Calculated properties

compound	symmetry	system	functional	remark	isotropic ¹⁷⁷Hf hyperfine coupling a [MHz]	axial ¹⁷⁷Hf hyperfine coupling b (A∥ = a + 2b) [MHz]
monoclinic hafnium dioxide	No. 14	indium incorporated on the hafnium sublattice adjacent to nitrogen incorporated on the oxygen sublattice, charge +3, spin 1/2, on the O site with 3 Hf at a mean 2.08 Å, about C1 symmetry, nucleus: Hf with 6 O at 2.06 to 2.16 Å and 1 N at 2.43 Å, 2.43 Å from the atom with the most spin	DD-PBE0 on HSE06 geometries	the isotropic part lacks core polarization	-8.24	-0.77